DFT results

According to r2SCAN-L, Al2Nb3 (space group P4/mbm) has a volume per atom of 17 Å3/atom.

At the GGA-PBEsol level, Co3GeRuSi3 (space group R3) shows a magnetization M of 0.1 μB per atom.

At the PBEsol+DMFT level, Be5Fe (space group F-43m) (-1.5% uniaxial strain along [001]) shows a highest long-lived on-site d-electron moment in the paramagnetic (PM) phase of 0.786 Bohr magnetons, a maximum instantaneous local moment of a d shell of 1.749 Bohr magnetons and a QP mass enhancement of 1.782.

According to GGA-PBEsol, chalcopyrite CuInS2 (uniaxial [100] strain of +3%, laterally clamped) has a strain energy E_s of 5.078 meV atom⁻¹ and a uniaxial stress (+ tensile, − compressive) of 2.757 GPa.

At the r²SCAN level, Mo2W (space group P-1) (under 15 GPa) shows a density of states N(E) averaged over approximately E_F ± 0.2 eV of 0.505 states/eV per atom.

At the MS0 level, C5H12N2S (space group P2_1/c) (under 1 GPa) shows a hole conductivity effective mass (directional harmonic mean) of 3.296 m_0.

At the r²SCAN level, ordered Cd0.125Zn0.875O (space group P3m1) shows a hole conductivity effective mass (directional harmonic mean) of 0.512 m_0.

According to vdW-DF-cx, ClHLi2 (space group R-3m) (+2% (0001) biaxial strain) has a volume per atom of 14 Å3/atom.

At the GGA-PBEsol level, Fe2MnPt (space group I-4m2) (using the MoFe2Pt cell parameters) (remark: doubtful) shows a magnetocrystalline anisotropy energy (positive for an easy axis) of -0.577 meV atom⁻¹ and a magnetocrystalline anisotropy energy density (positive for an easy axis) of -7.182 MJ/m³.

According to r²SCAN, Co4Fe4MnNi (space group P4mm) has a computed energy band gap of 0.0 eV.

At the MS-PBEl level, Al6Co (space group R-3m) (ferromagnetic (0001) planes stacked antiferromagnetically) shows a density of states N(E) averaged over approximately E_F ± 0.4 eV of 0.434 states/eV per atom and a largest on-site spin moment of 0.835 Bohr magnetons.

At the GGA-PBEsol level, ordered Mg0.25Zn0.75Se0.5Te0.5 (space group Pmm2) (remark: without LO-TO splitting) shows an ω_max(Γ) of 305 cm⁻¹.

According to AM05, CrCu9Sc2 (space group P4/mmm) (using the Sc2CrNi9 cell parameters) has a density of states N(E) averaged over approximately E_F ± 0.4 eV of 0.662 states/eV per atom, a spin polarisation of the electronic states near the Fermi level of -3.22 % and a largest on-site spin moment of 3.249 Bohr magnetons.

According to LDA, Br2F4Pb3 (space group P-3m1) has a computed energy band gap of 3.3 eV.

According to HSE, Se4Si3 (space group C2/m) (using the Ge3Se4 cell parameters) has a computed energy band gap of 0.0 eV.

According to BEEF-vdW, InRuScTi (space group P4mm) (remark: without LO-TO splitting) has an ω_max(Γ) of 284 cm⁻¹.